Calculated properties

formula  case  functional  remark  enthalpy of reaction at 298 K [kJ/mol]
the gas-phase oxidative addition Rh(C2H4)(acac) + HF → RhH(C2H4)(acac)F  acac: acetylacetonate  PBE0-D3(BJ)//ωB97X-D3(BJ)  the same calculation in ωB97M-V missed its lab check on transition metals' reaction enthalpies; a species has a lower, rearranged form  -47.2
gas-phase abstraction Si(CH3)3(N(CH3)2) + CF3 → Si(CH2)(CH3)2(N(CH3)2) + CHF3  -  r²SCAN-D4//ωB97X-D3(BJ)  -  -17.2
gas-phase reaction SiBr3OH + H2O → SiBr2(OH)2 + HBr  -  r²SCAN-D4//ωB97X-D3(BJ)  -  -31.0
gas-phase MoOF4 + CH3CH(CH3)OH ⟶ MoO(CH3CH(CH3)O)F3 + HF  -  PBE0-D3(BJ)//ωB97X-D3(BJ)  the same calculation in ωB97M-V missed its lab check on transition metals' reaction enthalpies  -15.6